Calculated properties

| Compound | System | Functional | Remark | Result |
|---|---|---|---|---|
| Se-doped AlP (F-43m, 6.25% of P sites substituted, 1.5×10²¹ cm⁻³) | periodic neutral impurities, r2SCAN lattice of the undoped host, spin-orbit coupling neglected | DFT (r2SCAN) | not checked against measurements | impurity scattering potential for electrons (rms matrix element times cell volume) at q = 1.15 Å⁻¹ and 0.00 eV from the conduction band edge 65 eV Å³ |
| Re-doped InGaZnO4 (R3m, 11.1% of Zn sites substituted, 1.4×10²¹ cm⁻³) | crystal with Ga layers and Zn layers kept apart, neutral dopants (q = 0) in a periodic array, cell vectors fixed at the undoped r2SCAN lattice, site symmetry 1, no spin-orbit interaction | LAK on r²SCAN geometries | not checked against measurements; another form is close in energy, and other methods may prefer it | impurity scattering potential for electrons (rms matrix element times cell volume) at q = 0.73 Å⁻¹ and 1.51 eV from the conduction band edge 20 eV Å³ |
| H-substituted anatase TiO2 (I41/amd) ([H] = 9.1×10²⁰ cm⁻³, 1.56% of O sites) | periodic neutral impurities, r2SCAN lattice of the undoped host, spin-orbit coupling neglected | TASK on r²SCAN geometries | not checked against measurements | impurity scattering potential for electrons (rms matrix element times cell volume) at q = 0.66 Å⁻¹ and 0.12 eV from the conduction band edge 10 eV Å³ |
| InSb (F-43m) with Sn on 3.12% of the In sites (4.5×10²⁰ cm⁻³) | periodic array of neutral dopants, at the undoped r2SCAN+rVV10 lattice, no spin-orbit coupling | DFT (r2SCAN) | not checked against measurements | impurity scattering potential for electrons (rms matrix element times cell volume) at q = 0.83 Å⁻¹ and 0.74 eV from the conduction band edge 170 eV Å³ |
| Si3Ge in the P-4m2 structure with 1.04% substitution of Si by N (3.8×10²⁰ cm⁻³) | ordered alloy, periodic charge-neutral dopants, site bordering 4 Si, lattice of the undoped alloy from r2SCAN, site point group m, no spin-orbit coupling | TASK on r²SCAN geometries | not checked against measurements; another form is close in energy, and other methods may prefer it | impurity scattering potential for electrons (rms matrix element times cell volume) at q = 0.57 Å⁻¹ and 0.21 eV from the conduction band edge 130 eV Å³ |
| Zn2SnO4 (P4122) with Sb at 1.5×10²¹ cm⁻³ on 6.25% of Zn sites | neutral dopants periodically arranged on sites of symmetry 2 with 4-fold oxygen coordination, undoped lattice constants from r2SCAN, SOC omitted | LAK on r²SCAN geometries | not checked against measurements | impurity scattering potential for electrons (rms matrix element times cell volume) at q = 0.81 Å⁻¹ and 1.69 eV from the conduction band edge 160 eV Å³ |
| wurtzite CdS (P63mc) with Cl on 6.25% of the S sites (1.2×10²¹ cm⁻³) | periodic array of neutral dopants, at the undoped r2SCAN+rVV10 lattice, no spin-orbit coupling | LAK on r²SCAN geometries | not checked against measurements | impurity scattering potential for electrons (rms matrix element times cell volume) at q = 0.47 Å⁻¹ and 0.85 eV from the conduction band edge 80 eV Å³ |
| Zn2SnO4 (P4122) with 3.12% of the Zn atoms replaced by Ga (7.7×10²⁰ cm⁻³) | neutral dopants periodically arranged on sites of symmetry 2 with 6-fold oxygen coordination, undoped lattice constants from r2SCAN, SOC omitted | TASK on r²SCAN geometries | not checked against measurements; another form is close in energy, and other methods may prefer it | impurity scattering potential for electrons (rms matrix element times cell volume) at q = 0.63 Å⁻¹ and 1.11 eV from the conduction band edge 54 eV Å³ |
| c-SrTiO3:Sb (Pm-3m) with Sb_Ti on 12.5% of Ti sites, 2.1×10²¹ cm⁻³ | periodic neutral impurities, r2SCAN lattice of the undoped host, spin-orbit coupling neglected | LAK on r²SCAN geometries | not checked against measurements; forms that distort the whole host were lower | impurity scattering potential for electrons (rms matrix element times cell volume) at q = 0.80 Å⁻¹ and 0.09 eV from the conduction band edge 68 eV Å³ |
| heavily titanium-doped GaN (P63mc, 2.78% of the gallium replaced, 1.2×10²¹ dopant atoms/cm³) | periodic array of neutral dopants, undoped r2SCAN lattice, site symmetry m, no SOC | TASK on r²SCAN geometries | not checked against measurements; another form is close in energy, and other methods may prefer it; dopant states pin the Fermi level, so the carrier count is an estimate | impurity scattering potential for electrons (rms matrix element times cell volume) at q = 0.61 Å⁻¹ and 1.21 eV from the conduction band edge 40 eV Å³ |
| In2O3:I (Ia-3, [I] = 4.8×10²⁰ cm⁻³, 1.04% of O sites) | periodic neutral impurities, r2SCAN lattice of the undoped host, spin-orbit coupling neglected | LAK on r²SCAN geometries | not checked against measurements | impurity scattering potential for electrons (rms matrix element times cell volume) at q = 0.54 Å⁻¹ and 0.99 eV from the conduction band edge 20 eV Å³ |
| Mn-doped InGaZnO4 (R3m, 11.1% of Ga sites substituted, 1.4×10²¹ cm⁻³) | crystal with separate Ga and Zn layers, neutral dopants in a periodic supercell, undoped r2SCAN lattice parameters, without SOC | LAK on r²SCAN geometries | not checked against measurements | impurity scattering potential for electrons (rms matrix element times cell volume) at q = 0.73 Å⁻¹ and 1.51 eV from the conduction band edge 51 eV Å³ |